Calculated properties

FeTi2O5 (space group P-1), N substituting for O (next to 2 Fe and 2 Ti), 1 in 20; BEEF-vdW (remark: doubtful); total magnetization of the cell: 0.005 μB; maximum atom-resolved spin moment: 3.621 μB
calcium tantalum arsenide CaTaAs₂ (space group R-3m), silicon at the arsenic position (SiAs), 1 in every 14 substituted; DFT (PBEsol); ΔE_sub: 1.16 eV
In (indium) (space group I4/mmm), substitutional platinum impurity (PtIn), 1 in every 32 substituted; hybrid DFT (HSE06); ΔE_sub: -0.70 eV
W2P3 (space group C2/m), S substituting for P (site 1 of 3), 1 in 18; SOGGA11; DOS within ~0.4 eV of E_F: 0.357 states/eV per atom
calcium aluminum silicide CaAlSi (space group I4₁md), (100) slab, t_film = 8.4 Å; DFT (r2SCAN); specific surface energy: 0.99 J m⁻²
intermetallic Rb₃AuSn₄ (space group Pmmn); hybrid DFT (HSE06); calculated band gap: 0.99 eV
intermetallic La₈PtAu₂, (110) surface slab, approximately 10 Å thick, indexed in the ordered unit cell, with Y on the outermost La sites; HISS; DOS within ~0.2 eV of E_F: 0.933 states/eV per atom
Cr5S8 (space group C2/m); hybrid DFT (HSE06) (remark: not the ground state; doubtful: the cells may be in different spin or electronic states, so their differences needn't come from the stated change); DOS within ~0.4 eV of E_F: 0.172 states/eV per atom; DOS spin polarization near E_F: 73.50 %
cubic zirconium nitride, (001) slab, t_film = 11.4 Å; DFT (PBEsol); specific surface energy: 1.60 J m⁻²
intermetallic Fe₃Al₄ (space group I4/mmm), zinc at the iron position (ZnFe) (9-fold site), 1 in every 15 substituted; DFT (PBEsol); DOS within ~0.4 eV of E_F: 0.533 states/eV per atom; DOS spin polarization near E_F: 4.69 %; total magnetization of the cell: 14.86 μB; maximum atom-resolved spin moment: 1.920 μB
Cu3SbSe4 (space group I-42m), Ga substituting for Cu (site 2 of 2), 1 in 12; DFT (PBEsol); DOS within ~0.4 eV of E_F: 0.393 states/eV per atom
orthorhombic iridium monosilicide, (010) slab, t_film = 6.5 Å; r2SCAN+SOC (remark: doubtful: it includes the strain energy of another functional's geometry); specific surface energy: 2.00 J m⁻²
MgAg2TeSe4 (space group Imma), In substituting for Mg, 1 in 4; DFT (r2SCAN); ΔE_sub: 1.09 eV
Pd12AuIn3 (space group P4/mmm), Zn substituting for In (site 2 of 2), 1 in 6; BEEF-vdW; ΔE_sub: 0.54 eV
alpha-magnesium sesquicarbide, (001) slab, t_film = 3.7 Å; MS-PBEl; specific surface energy: 0.92 J m⁻²
MgV2O6 (space group C2/m), H substituting for O (2-fold site), 1 in 36; DFT (PBEsol) (remark: doubtful: this method may have relaxed the cell to another structure than the given one); cell parameter a: 9.752 Å; cell parameter along the c axis: 6.934 Å; average distance from the dopant atom to the nearest neighboring atom: 1.686 Å; per-atom volume change ΔV/V_0: -1.760 %